DFT results

## RuPtNi3Al5 [No. 99]
MS1 results
mean atomic volume: 12.6 Å³ per atom

## W2Mo2CrN5 [P3m1], at 15 GPa
optB88-vdW results
density of electronic states g(E) within roughly 0.4 eV on either side of the Fermi level: 0.613 states/eV per atom

## Zr2FeSi2 [No. 12]
HSE06 results
density of electronic states g(E) within roughly 0.2 eV on either side of the Fermi level: 0.292 states/eV per atom
shear modulus (VRH average): 114.0 GPa
VRH Young's modulus: 280.0 GPa
ν_VRH: 0.228
polycrystalline longitudinal sound velocity: 7.232 km s⁻¹
isotropic aggregate VS: 4.295 km s⁻¹

## AcRuCoO6 [No. 149], (10-10)-plane biaxial strain: -1%
r²SCAN results
magnetic moment: 0.22 μB/atom